Simulation summary

Mo(CH2CHCH2)4 adsorbed on Mo(110) | optB88-vdW//rev-vdW-DF2 (remark: the same calculation in rev-vdW-DF2 missed its lab check on binding energies) | free energy of adsorption with harmonic vibrational contributions at 200 °C and 10 Pa: -1.23 eV | free energy of adsorption with harmonic vibrational contributions at 300 °C and 10 Pa: -0.97 eV | free energy of adsorption with harmonic vibrational contributions at 400 °C and 10 Pa: -0.71 eV
SiH3N(CH3)2 adsorbed on Si-terminated tetragonal MoSi2(112) | rev-vdW-DF2 (remark: this method missed its lab check on binding energies) | free energy of adsorption with harmonic vibrational contributions at 200 °C and 10 Pa: 0.12 eV | free energy of adsorption with harmonic vibrational contributions at 300 °C and 10 Pa: 0.40 eV | free energy of adsorption with harmonic vibrational contributions at 400 °C and 10 Pa: 0.67 eV
TiCl4 adsorbed on Si-terminated C49-TiSi2(021) (axes a < c < b) | rev-vdW-DF2 (remark: this method missed its lab check on binding energies) | free energy of adsorption with harmonic vibrational contributions at 200 °C and 10 Pa: 0.74 eV | free energy of adsorption with harmonic vibrational contributions at 300 °C and 10 Pa: 0.97 eV | free energy of adsorption with harmonic vibrational contributions at 400 °C and 10 Pa: 1.19 eV
adsorbed PH3 on Ru(0001) | rev-vdW-DF2 (remark: this method missed its lab check on binding energies; some starts fell apart, so it may be short-lived) | free energy of adsorption with harmonic vibrational contributions at 200 °C and 10 Pa: -0.50 eV | free energy of adsorption with harmonic vibrational contributions at 300 °C and 10 Pa: -0.28 eV | free energy of adsorption with harmonic vibrational contributions at 400 °C and 10 Pa: -0.06 eV
adsorbed CF3CHO on Rh(111) | rev-vdW-DF2 (remark: this method missed its lab check on binding energies) | free energy of adsorption with harmonic vibrational contributions at 200 °C and 10 Pa: 0.16 eV | free energy of adsorption with harmonic vibrational contributions at 300 °C and 10 Pa: 0.44 eV | free energy of adsorption with harmonic vibrational contributions at 400 °C and 10 Pa: 0.72 eV